Computed values

ordered BaMgSi0.5Ge0.5 (#26) by MACE-MPA-0 (machine-learned potential) => formation energy from the elements -0.42 eV per atom
Ta3W3Ru2 (#71) by r²SCAN => formation energy from the elements -0.04 eV per atom